An Ir-for-Hf substitution in baddeleyite-type HfO₂ (charge 0, spin 1/2, about C1 symmetry, nucleus: O with 1 Ir at 1.97 Å and 2 Hf at 2.07 to 2.09 Å, 1.97 Å from the atom with the most spin) was studied in r2SCAN on HSE06 geometries (remark: in a test radical the isotropic part was over 25% off the all-electron value), where its isotropic ¹⁷O hyperfine coupling a equals -4.11 MHz and its axial ¹⁷O hyperfine coupling b (A∥ = a + 2b) equals -5.34 MHz.